First-principles data

Calculations on Fe5Al8 [I-43m] with r²SCAN yield a bulk modulus B_0 of 133 GPa.
Calculations on MgZn3Se4 [P-43m] with r²SCAN yield a bulk modulus B_0 of 61 GPa.
Experimentally, Cr2GaC (MAX phase, P63/mmc) has a bulk modulus of 188 GPa. With r²SCAN, we obtain for Cr2GaC MAX phase (spin polarization neglected) a bulk modulus B_0 of 205 GPa.
With r²SCAN, we obtain for CaZnSi3O8 [P-1] a bulk modulus B_0 of 84 GPa.
With r2SCAN+rVV10, we obtain for perovskite TmCoO3 a bulk modulus B_0 of 239 GPa.
With r2SCAN+rVV10, we obtain for KCaAg2Te4 [I4mm] a bulk modulus B_0 of 35 GPa.
Calculations on Zn2SiS4 [I-42m] with r²SCAN yield a bulk modulus B_0 of 51 GPa.
Calculations on ThHfN2 [I4_1/amd] with r²SCAN yield a bulk modulus B_0 of 217 GPa.
Calculations on Ti3CO2 [Fddd] with r²SCAN yield a bulk modulus B_0 of 230 GPa.
With r2SCAN+rVV10, we obtain for Sc3Rh7P4 [C2/m] a bulk modulus B_0 of 201 GPa.
Calculations on Ba5Zn3Ga2Pb [P-6m2] with r²SCAN yield a bulk modulus B_0 of 29 GPa.
Calculations on Ti3CuAl2N [Fd-3m] with r²SCAN yield a bulk modulus B_0 of 163 GPa.